Pb3CdI2Cl6 (C2/m) by r2SCAN+rVV10 => formation energy -1.19 eV/atom
MgPt4CuGa2 (R-3m) by r²SCAN => formation energy -0.60 eV/atom